{"formula": "Mg2TaN3", "sg": "Cmc21", "xc": "DFT-r2SCAN", "energy above hull [meV/atom]": 53, "cohesive energy [eV/atom]": 5.56, "density [g/cm³]": 5.70, "formation energy with spin-orbit coupling [eV/atom]": -1.268}
{"formula": "hexagonal BaCaSn", "sg": "#186", "xc": "DFT-r2SCAN", "distance to the next valence band [eV]": 0.21}
{"formula": "tetragonal Ca2Ge2NiRu", "sg": "#115", "xc": "DFT-HSE06", "computed band gap [eV]": 0.0}
{"formula": "KTlGeSe3", "sg": "C2/m", "xc": "r2SCAN+SOC", "valence spin splitting [meV]": 0.00, "valence spin splitting coefficient α [eV Å]": 0.00, "conduction spin splitting [meV]": 0.00, "conduction spin splitting coefficient α [eV Å]": 0.00}
{"formula": "orthorhombic PdRb2Se2", "sg": "#71", "xc": "r2SCAN+rVV10", "bulk over shear modulus": 2.14, "longitudinal sound speed [km/s]": 3.26, "transverse sound speed [km/s]": 1.75, "mean sound speed [km/s]": 1.95, "Debye temperature [K]": 189, "minimum lattice thermal conductivity [W/(m K)]": 0.40}
{"formula": "orthorhombic LaPd2Y", "sg": "#38", "xc": "DFT-r2SCAN", "absorption of a small sphere in water (400 to 700 nm) [μm²/μm³]": 20, "absorption of a small sphere in water (700 to 1350 nm) [μm²/μm³]": 8.1}
{"formula": "monoclinic CrNaO7P2", "sg": "#14", "xc": "r2SCAN+U", "elastic constant (C46) [GPa]": -11.4}
{"formula": "orthorhombic HfZr7", "sg": "#71", "xc": "DFT-r2SCAN", "permittivity at 633 nm (ε1)": -3.8, "permittivity at 633 nm (ε2)": 26}
{"formula": "cubic Co8RuSe8", "sg": "#225", "xc": "DFT-r2SCAN", "nearest neighbours (Co–Se) [Å]": 2.32, "nearest neighbours (Ru–Se) [Å]": 2.48}
{"formula": "orthorhombic Au2O16S4Sr", "sg": "#70", "xc": "DFT-r2SCAN", "density [g/cm³]": 3.86}
{"formula": "Zr6NbBi2", "sg": "P-62m", "xc": "DFT-r2SCAN", "width of hyperbolic range [eV]": 0.00, "mean interband ε2 from 800 to 2500 nm": 45}
{"formula": "Pb6WO6(BO3)2", "sg": "Cmcm", "xc": "r2SCAN+rVV10", "nearest neighbours (B–O) [Å]": 1.37, "nearest neighbours (W–O) [Å]": 1.78, "nearest neighbours (Pb–O) [Å]": 2.18}